DFT results

bare Mo(110) versus hydroxylated monoclinic ZrO2(-111), with 4.5 bridging OH per nm², initial uptake of MoCl5 with no inhibitor, precursor at 10 Pa; transition-state theory on r²SCAN+rVV10 (no better than guessing on published processes) (remark: this method missed its lab check on sticking probabilities; first steps on ideal surfaces, not a film's selectivity; this approach missed its lab check on selectivity; uptake on Mo(110) may be too high; uptake on ZrO2 may be too high); orders of magnitude by which uptake on Mo(110) is faster than on ZrO2 at 250 °C 0.0; orders of magnitude by which uptake on Mo(110) is faster than on ZrO2 at 400 °C 0.0; orders of magnitude by which uptake on Mo(110) is faster than on ZrO2 at 550 °C 0.0